DFT results

Compound & Symmetry & System & Method & Result \\
\hline
WCoSi & Pnma & - & r²SCAN & average volume per atom 12.3 Å³/atom \\
Ac$_{2}$GaAlO$_{6}$ & P4/mmm & - & r²SCAN & particle elongation (Gibbs–Wulff construction) 1; Wulff shape flatness 1.04; largest {hkl} Wulff area fraction 45 %; mean specific surface energy of the Wulff polyhedron 1.49 J m-2; formation energy of a 5 nm nanoparticle -3.142 eV atom⁻¹; sphericity of the Wulff shape 0.97 \\
ordered W$_{0.5}$Mo$_{0.5}$O$_{3}$ & P2$_{1}$/m & - & r²SCAN+U+rVV10 & bulk modulus B 71 GPa \\
Cs$_{3}$Al$_{2}$H$_{3}$F$_{6}$ & R$\bar{3}$c & (01$\bar{1}$2)-oriented surface & band alignment in G0W0 (on r²SCAN's bands) & G0W0 ionization potential of the most stable surface 8.24 eV; EA (G0W0, most stable surface) -0.50 eV \\